Co₁₀Fe₃Mn [P3m1]; GGA-PBEsol; mean density of states in a window of roughly ±0.4 eV centred on EF 1.274 states/eV per atom; spin polarisation near the Fermi level -15.11 %; largest atomic spin magnetic moment 2.128 Bohr magnetons
Cr₃Mo₄N₈Ti [P3m1], P = 8 GPa; optB86b-vdW; mean density of states in a window of roughly ±0.4 eV centred on EF 0.550 states/eV per atom
TaW3S7Se [P3m1], +3% shear strain between [1-100] and [0001]; optB88-vdW; mean density of states in a window of roughly ±0.4 eV centred on EF 0.177 states/eV per atom
Cl₆CrK₃Na [R3̄m], P = 2 GPa; LAK; mean density of states in a window of roughly ±0.4 eV centred on EF 0.233 states/eV per atom; spin polarisation near the Fermi level 100 %; largest atomic spin magnetic moment 3.754 Bohr magnetons